Computed values

| formula | symmetry | case | method | remark | result |
|---|---|---|---|---|---|
| SrGa6 (101) | P4/nbm, No. 125 | t_film = 11.9 Å | r²SCAN | - | density of states N(E) averaged over approximately E_F ± 0.2 eV 0.285 states/eV per atom |
| Ta2NiGe (100) | P2_1/m, No. 11 | t_film = 9.6 Å | r²SCAN | - | density of states N(E) averaged over approximately E_F ± 0.2 eV 0.733 states/eV per atom |
| LaTiGe (100) | P4/nmm, No. 129 | t_film = 8.2 Å | PBEsol | - | density of states N(E) averaged over approximately E_F ± 0.2 eV 0.945 states/eV per atom; spin polarization near E_F -8.13 %; maximum site-projected spin moment 0.434 μ_B |
| LaRuGe3 (100) | I4mm, No. 107 | t_film = 8.8 Å | HSE03+SOC | - | density of states N(E) averaged over approximately E_F ± 0.2 eV 0.408 states/eV per atom |
| La3Co3Sb (0001) | P6_3/m, No. 176 | t_film = 10.6 Å | PBEsol | - | density of states N(E) averaged over approximately E_F ± 0.2 eV 0.931 states/eV per atom; maximum site-projected spin moment 0.000 μ_B |
| Ba2Ag6In (10-11) | P-3m1, No. 164 | t_film = 8.2 Å | r²SCAN | - | density of states N(E) averaged over approximately E_F ± 0.2 eV 0.535 states/eV per atom |
| Sr2PdIn2Sn4 (101) | I4/mmm, No. 139 | t_film = 22.7 Å | SG4 | - | density of states N(E) averaged over approximately E_F ± 0.2 eV 0.448 states/eV per atom |
| TiTaMoIr | - | slab model of the (110) surface, ~9 Å thick | HISS+SOC | - | density of states N(E) averaged over approximately E_F ± 0.2 eV 0.419 states/eV per atom |
| La3Rh2NiSn3 (10-10) | P-62m, No. 189 | t_film = 19.4 Å | vdW-DF3-opt2 | - | density of states N(E) averaged over approximately E_F ± 0.2 eV 0.623 states/eV per atom |
| Pt2NiSi4 | R-3m, No. 166 | - | vdW-DF-cx | - | density of states N(E) averaged over approximately E_F ± 0.2 eV 0.348 states/eV per atom |
| marcasite-type RuN2 (001) | - | t_film = 4.0 Å | PBEsol | - | density of states N(E) averaged over approximately E_F ± 0.2 eV 0.527 states/eV per atom |
| YMn4Si2 (100) | Cmmm, No. 65 | t_film = 9.6 Å | LDA | - | density of states N(E) averaged over approximately E_F ± 0.2 eV 0.924 states/eV per atom |
| Nb2Mo | I4/mmm | (001) surface, 14.6 Å film | SG4 | - | density of states N(E) averaged over approximately E_F ± 0.2 eV 1.015 states/eV per atom |
| Ir2Co | C2/m | (100) surface, 14.0 Å film | r²SCAN | - | density of states N(E) averaged over approximately E_F ± 0.2 eV 1.010 states/eV per atom; spin polarization near E_F -12.70 %; maximum site-projected spin moment 2.130 μ_B |
| Ti4RhPd (110) | P4/mmm, No. 123 | t_film = 8.6 Å | r2SCAN+D3(BJ)-ATM | - | density of states N(E) averaged over approximately E_F ± 0.2 eV 1.024 states/eV per atom |
| V4AgTe8 | F-43m | (001) surface, 16.3 Å film | LDA | - | density of states N(E) averaged over approximately E_F ± 0.2 eV 0.637 states/eV per atom; spin polarization near E_F 47.22 %; maximum site-projected spin moment 1.577 μ_B |
| Zr4NbGa3 (101) | I4/mcm, No. 140 | t_film = 9.4 Å | HSE06 | - | density of states N(E) averaged over approximately E_F ± 0.2 eV 0.700 states/eV per atom |
| Hf3Fe2Cu | P4/mmm, No. 123 | - | r²SCAN | - | density of states N(E) averaged over approximately E_F ± 0.2 eV 0.431 states/eV per atom |
| mitrofanovite Pt3Te4 (11-20) | R-3m, No. 166 | t_film = 4.0 Å | r²SCAN | - | density of states N(E) averaged over approximately E_F ± 0.2 eV 0.647 states/eV per atom |
| CrRu2 | C2/m | - | r²SCAN | - | density of states N(E) averaged over approximately E_F ± 0.2 eV 0.978 states/eV per atom |
| W7Ag (100) | Cmmm, No. 65 | t_film = 7.9 Å | HISS | - | density of states N(E) averaged over approximately E_F ± 0.2 eV 0.538 states/eV per atom |
| Mn2Ag2AlS6 (010) | C2/m, No. 12 | t_film = 10.1 Å | PBEsol | - | density of states N(E) averaged over approximately E_F ± 0.2 eV 0.474 states/eV per atom; spin polarization near E_F -16.17 %; maximum site-projected spin moment 3.074 μ_B |
| InSnBi | - | (100) film, about 9 Å thick | rev-vdW-DF2 | doubtful | density of states N(E) averaged over approximately E_F ± 0.2 eV 0.511 states/eV per atom |
| Au3Ag | I4/mmm | (100) surface, 4.1 Å film | r2SCAN+SOC | - | density of states N(E) averaged over approximately E_F ± 0.2 eV 0.299 states/eV per atom |
| CeGa2 | P6/mmm, No. 191 | - | BLYP+SOC | - | density of states N(E) averaged over approximately E_F ± 0.2 eV 2.309 states/eV per atom; maximum site-projected spin moment 0.600 μ_B; largest orbital moment magnitude on any atom 0.422 μ_B |
| TiPtAuCu | I-4m2 | (100) surface, 11.7 Å film | PBEsol | doubtful | density of states N(E) averaged over approximately E_F ± 0.2 eV 0.771 states/eV per atom |
| HfTiSi (10-10) | P-62m, No. 189 | t_film = 12.0 Å | r²SCAN | - | density of states N(E) averaged over approximately E_F ± 0.2 eV 0.835 states/eV per atom |
| Au4InGa2 | R-3m | (10-11) surface, 3.6 Å film | HISS | - | density of states N(E) averaged over approximately E_F ± 0.2 eV 0.252 states/eV per atom |
| LaY5Al4 | P4/mmm, No. 123 | - | r²SCAN | - | density of states N(E) averaged over approximately E_F ± 0.2 eV 0.584 states/eV per atom |
| Ti2IrSi2 (100) | P4/mbm, No. 127 | t_film = 9.1 Å | PBEsol | - | density of states N(E) averaged over approximately E_F ± 0.2 eV 0.525 states/eV per atom |
| Ta6CrRu (100) | I4/mmm, No. 139 | t_film = 8.9 Å | PBEsol | - | density of states N(E) averaged over approximately E_F ± 0.2 eV 0.968 states/eV per atom |
| Nb3W3Mo2 (100) | Immm, No. 71 | t_film = 9.0 Å | HSE12 | - | density of states N(E) averaged over approximately E_F ± 0.2 eV 0.440 states/eV per atom |